DFT results

LAK on r²SCAN geometries run on amorphous InGaZnO4 of low density (4.75 g/cm³), O vacancy holding one H (charge 0; as H on metal; the missing O was bonded to 2 In and 1 Ga; nearest metals Ga at 1.6 Å, In at 2.3 Å, In at 3.2 Å, Ga at 3.3 Å and In at 3.6 Å) (remark: not checked against measurements; a learned potential made the glass; this form is never the stable one in HSE06) finished: root-mean-square width of the entire electron spin resonance spectrum arising from indium, gallium and hydrogen hyperfine interactions = 813.0 mT, overall ESR hyperfine broadening from In, Ga and H nuclei (standard deviation σ, single dominant nucleus excluded) = 29.3 mT, spin participation number divided by the number of atoms in the cell (N ≈ 170) = 0.025